Simulation summary

According to PBEsol, orthorhombic CoNiGeSi (space group Pmc2$_{1}$) (under uniaxial strain of +1.5% in the [010] direction, other dimensions fixed) has a theoretical band gap of 0.00 eV.
According to PBE, Sr2HfPbO6 (space group Amm2) has a theoretical band gap of 0.99 eV.
According to vdW-DF-cx, hexagonal Si$_{3}$P$_{4}$ (space group P6$_{3}$/m) has a theoretical band gap of 0.00 eV.
At the HSE06@PBE level, trigonal H$_{2}$Sb$_{2}$HfO$_{6}$ (space group P$\bar{3}$m1) shows a theoretical band gap of 4.61 eV.
According to LDA, a nanosheet of Ga$_{4}$N$_{3}$Cl$_{3}$ (uniaxial Δa/a$_{0}$ = -2%, with a the shortest lattice vector) has a theoretical band gap of 2.34 eV.
At the PBEsol0 level, monoclinic GeSi$_{3}$C$_{3}$Sn (space group C2) (+3% biaxial strain parallel to (001)) shows a theoretical band gap of 1.61 eV.
According to HSE06, monoclinic Sc$_{2}$Ti$_{2}$Se$_{7}$ (space group C2/m) has a theoretical band gap of 0.93 eV.
According to PBEsol0, rhombohedral Sc$_{3}$GaO$_{6}$ (space group R3) (-1.5% biaxial strain parallel to (11$\bar{2}$0)) has a theoretical band gap of 6.83 eV.